Computed values

Crystal & Symmetry & System & Functional & VBM depth below vacuum [eV] \\
\hline
orthorhombic ordered Sc₀.₆Al₀.₄N & Immm & (010) surface plane, film thickness 6.6 Å & r2SCAN & 4.04 \\
Al₄Ga₂Se₅S & - & atomically thin sheet & PW91 & 5.99 \\
MnSb₂F₁₂ & - & atomically thin sheet & r2SCAN & 8.51 \\
trigonal SnGe₂SeTe₂ & P3m1 & (11-20) surface plane, film thickness 4.2 Å & HSE06@PBE & 4.70 \\
tetragonal WS₃ & P4/ncc & atomically thin sheet, 3L & HSE06@PBE & 5.94 \\
1T-PtSe₂ & P-3m1 & atomically thin sheet, layer number N = 1 & LDA & 5.83 \\
Sc3In2GaN6 & C2/m & (010) surface, 14.4 Å film & PBEsol & 4.10 \\
trigonal ordered Al₀.₅Ga₀.₅N & P3m1 & (11-20) surface plane, film thickness 6.3 Å & PBEsol & 5.89 \\